Simulation summary

YZrNi₈B₂ (P6/mmm, hexagonal) by r2SCAN, quasi-harmonic to first order -> mean linear thermal expansion at 300 K by r2SCAN 9.7 10⁻⁶/K, mean linear thermal expansion from 300 to 1000 K by r2SCAN 10.7 10⁻⁶/K, mean Grüneisen parameter at 300 K by r2SCAN 1.73, thermal pressure coefficient at 300 K by r2SCAN 5.35 MPa/K
BaCa2O3 (P-3m1) by r2SCAN, quasi-harmonic to first order -> mean linear thermal expansion at 300 K by r2SCAN 14.1 10⁻⁶/K, mean linear thermal expansion from 300 to 1000 K by r2SCAN 15.2 10⁻⁶/K, mean Grüneisen parameter at 300 K by r2SCAN 1.77, thermal pressure coefficient at 300 K by r2SCAN 4.01 MPa/K
MgHf₃N₄ (Pm-3m, cubic) by r2SCAN, quasi-harmonic to first order -> mean linear thermal expansion at 300 K by r2SCAN 6.4 10⁻⁶/K, mean linear thermal expansion from 300 to 1000 K by r2SCAN 7.6 10⁻⁶/K, mean Grüneisen parameter at 300 K by r2SCAN 1.70, thermal pressure coefficient at 300 K by r2SCAN 4.85 MPa/K
Ca₂HfO₄ (Pbam, orthorhombic) by r2SCAN+rVV10, quasi-harmonic to first order -> mean linear thermal expansion at 300 K by r2SCAN 9.3 10⁻⁶/K, mean linear thermal expansion from 300 to 1000 K by r2SCAN 10.6 10⁻⁶/K, mean Grüneisen parameter at 300 K by r2SCAN 1.47, thermal pressure coefficient at 300 K by r2SCAN 3.74 MPa/K, thermal expansion along a at 300 K by r2SCAN 9.9 10⁻⁶/K, thermal expansion along b at 300 K by r2SCAN 9.8 10⁻⁶/K
Ti₄CN₃ (R-3m, rhombohedral) by r2SCAN, quasi-harmonic to first order -> mean linear thermal expansion at 300 K by r2SCAN 7.0 10⁻⁶/K, mean linear thermal expansion from 300 to 1000 K by r2SCAN 8.6 10⁻⁶/K, mean Grüneisen parameter at 300 K by r2SCAN 1.87, thermal pressure coefficient at 300 K by r2SCAN 5.88 MPa/K
CaTe3O8 (C2/c) by r2SCAN, quasi-harmonic to first order -> mean linear thermal expansion at 300 K by r2SCAN 10.9 10⁻⁶/K, mean linear thermal expansion from 300 to 1000 K by r2SCAN 11.6 10⁻⁶/K, mean Grüneisen parameter at 300 K by r2SCAN 0.79, thermal pressure coefficient at 300 K by r2SCAN 1.84 MPa/K
Na2Ca3Al2F14 (I213) by r2SCAN+rVV10, quasi-harmonic to first order -> mean linear thermal expansion at 300 K by r2SCAN 18.4 10⁻⁶/K, mean Grüneisen parameter at 300 K by r2SCAN 1.27, thermal pressure coefficient at 300 K by r2SCAN 3.44 MPa/K
GdScO3 (Pnma) by r2SCAN, quasi-harmonic to first order -> mean linear thermal expansion at 300 K by r2SCAN 7.6 10⁻⁶/K, mean linear thermal expansion from 300 to 1000 K by r2SCAN 8.9 10⁻⁶/K, mean Grüneisen parameter at 300 K by r2SCAN 1.49, thermal pressure coefficient at 300 K by r2SCAN 3.92 MPa/K; vs measured: linear thermal expansion coefficient 10.9 10⁻⁶/K (orthorhombic perovskite, single crystal)
TiZn₃Ga₃ (R-3m, rhombohedral) by r2SCAN, quasi-harmonic to first order -> mean linear thermal expansion at 300 K by r2SCAN 14.7 10⁻⁶/K, mean linear thermal expansion from 300 to 1000 K by r2SCAN 15.3 10⁻⁶/K, mean Grüneisen parameter at 300 K by r2SCAN 1.63, thermal pressure coefficient at 300 K by r2SCAN 3.91 MPa/K
monoclinic indium orthoniobate by r2SCAN, quasi-harmonic to first order -> mean linear thermal expansion at 300 K by r2SCAN 4.5 10⁻⁶/K, mean linear thermal expansion from 300 to 1000 K by r2SCAN 5.7 10⁻⁶/K, mean Grüneisen parameter at 300 K by r2SCAN 0.92, thermal pressure coefficient at 300 K by r2SCAN 2.39 MPa/K
Zr₂Ru₅SiB₂ (P4/mbm, tetragonal) by r2SCAN, quasi-harmonic to first order -> mean linear thermal expansion at 300 K by r2SCAN 7.1 10⁻⁶/K, mean linear thermal expansion from 300 to 1000 K by r2SCAN 7.9 10⁻⁶/K, mean Grüneisen parameter at 300 K by r2SCAN 1.97, thermal pressure coefficient at 300 K by r2SCAN 5.43 MPa/K
Mg₂IrCu₃ (R-3m, rhombohedral) by r2SCAN, quasi-harmonic to first order -> mean linear thermal expansion at 300 K by r2SCAN 12.0 10⁻⁶/K, mean linear thermal expansion from 300 to 1000 K by r2SCAN 12.7 10⁻⁶/K, mean Grüneisen parameter at 300 K by r2SCAN 1.69, thermal pressure coefficient at 300 K by r2SCAN 4.57 MPa/K
SbSiTe3 (R-3) by r2SCAN+rVV10, quasi-harmonic to first order -> mean linear thermal expansion at 300 K by r2SCAN 11.9 10⁻⁶/K, mean linear thermal expansion from 300 to 1000 K by r2SCAN 12.1 10⁻⁶/K, mean Grüneisen parameter at 300 K by r2SCAN 0.63, thermal pressure coefficient at 300 K by r2SCAN 0.76 MPa/K, thermal expansion along a at 300 K by r2SCAN 10.1 10⁻⁶/K, thermal expansion along b at 300 K by r2SCAN 10.1 10⁻⁶/K
BaTb₂MgO₅ (Pnma, orthorhombic) by r2SCAN, quasi-harmonic to first order -> mean linear thermal expansion at 300 K by r2SCAN 10.2 10⁻⁶/K, mean linear thermal expansion from 300 to 1000 K by r2SCAN 11.4 10⁻⁶/K, mean Grüneisen parameter at 300 K by r2SCAN 1.67, thermal pressure coefficient at 300 K by r2SCAN 4.05 MPa/K
ScAl2Ge (I4/mmm) by r2SCAN, quasi-harmonic to first order -> mean linear thermal expansion at 300 K by r2SCAN 14.5 10⁻⁶/K, mean linear thermal expansion from 300 to 1000 K by r2SCAN 15.4 10⁻⁶/K, mean Grüneisen parameter at 300 K by r2SCAN 1.77, thermal pressure coefficient at 300 K by r2SCAN 3.88 MPa/K
LaFe₄Al₈ (I4/mmm, tetragonal) by r2SCAN, quasi-harmonic to first order -> mean linear thermal expansion at 300 K by r2SCAN 11.6 10⁻⁶/K, mean linear thermal expansion from 300 to 1000 K by r2SCAN 12.5 10⁻⁶/K, mean Grüneisen parameter at 300 K by r2SCAN 1.48, thermal pressure coefficient at 300 K by r2SCAN 3.62 MPa/K